First-principles data

Formula	Space group	System	Method	Remark	Result
molybdenite (molybdenum disulfide)	P63/mmc, #194	pair made of substitutional P on the S site and substitutional Nb on the Mo site, 2H polytype, at the measured lattice, charge 0, atom: Nb with 5 S at 2.44 to 2.45 Å and 1 P at 2.46 Å, part of the defect	r2SCAN ΔSCF	such values missed their lab check, which had only other elements	core-level Nb 3d binding-energy shift (relative to Nb on Mo's site at charge -1) 0.03 eV; initial-state part of the Nb 3d shift (relative to Nb on Mo's site at charge -1) 0.14 eV; final-state (screening) part of the Nb 3d shift (relative to Nb on Mo's site at charge -1) -0.11 eV
baddeleyite (zirconia)	-	pair made of substitutional Nb on the Zr site and substitutional Mg on the Zr site, charge -1, atom: Nb with 7 O at 1.85 to 2.34 Å, part of the defect	PBEsol ΔSCF on r2SCAN geometries	such values missed their lab check, which had only other elements	core-level Nb 3d binding-energy shift (relative to Nb on Zr's site at charge +1) -0.45 eV